1. KMo2O2Cl7 (C2/c), F_Cl (site 4 of 4), site fraction 1/14: DFT (PBEsol) total spin moment per cell 4 μ_B, largest local spin magnetic moment μ_spin 0.444 μ_B
2. Ir (I4/mmm), Re substituting for Ir, 1 in 36: r2SCAN meta-GGA substitution energy E_sub -0.76 eV
3. Cs2AsTe3 (P21/c), neutral As vacancy, 24-atom cell: r2SCAN meta-GGA total spin moment per cell 1 μ_B, largest local spin magnetic moment μ_spin 0.185 μ_B
4. ordered Cd0.5Zn0.5O (Cmmm): HSE06 hybrid DFT calculated largest energy gap near the Fermi level 1.587 eV, calculated E_LUMO − E_HOMO 1.587 eV